Formula  Space group  System  Functional  Remark  Result
trigonal Pb3 S4 Te2 Zn3  #156  -  BEEF-vdW  -  atomic volume 30.2 A^3/atom
C6H6N2OTe2  P21  -  rVV10  -  E$_{f}$ -0.01 eV atom⁻¹
trigonal tantalum tungsten nitride Ta$_{2}$WN$_{3}$  #143  -4.5% biaxial strain in the (0001) plane  r2SCAN+rVV10  -  electronic density of states near the Fermi level (within about 0.4 eV) 0.370 states/eV per atom
CO2-III  Cmce  -  GLLB-SC  -  reciprocal of the direction-averaged inverse hole effective mass 4.642 m_0
hexagonal palladium iridium germanide PdIr$_{3}$Ge$_{2}$  #187  -  r2SCAN+rVV10  -  electronic density of states near the Fermi level (within about 0.2 eV) 0.408 states/eV per atom
rhombohedral Bi2 Cs2 Cu1 K1 Rb2  #166  -  LDA  doubtful: it includes the strain energy of another functional's geometry  E$_{f}$ -0.35 eV atom⁻¹
trigonal At2 Ca1  #164  +3% biaxial strain in the (0001) plane  PBEsol  -  reciprocal of the direction-averaged inverse hole effective mass 0.568 m_0
monoclinic Br3 H1  #11  -  rev-vdW-DF2  -  crystallographic density D$_{x}$ 3.580 g cm⁻³; mean nearest-neighbour distance 1.904 Å; cell parameter a 5.224 Å; unit-cell parameter b 4.016 Å; lattice parameter c 10.93 Å; lattice angle β of the conventional cell 103.0 deg
monoclinic ordered Zr$_{0.5}$Ti$_{0.5}$Se$_{1.5}$Te$_{0.5}$  #8  at 3 GPa  r2SCAN+rVV10  -  atomic volume 23.5 A^3/atom
monoclinic strontium tungsten oxide Sr$_{3}$WO$_{6}$  #12  -  WC  -  reciprocal of the direction-averaged inverse hole effective mass 2.550 m_0
tetragonal Co-Sn compound Co$_{8}$Sn  #139  spins ferromagnetic  LDA  -  theoretical band-gap energy 0.00 eV
tetragonal Ba1 La1 Ni1 O6 Ru1  #82  -  PBEsol+DMFT  -  max. long-lived d moment (PM state) 2.452 μB; largest instantaneous d-electron local moment 2.750 μB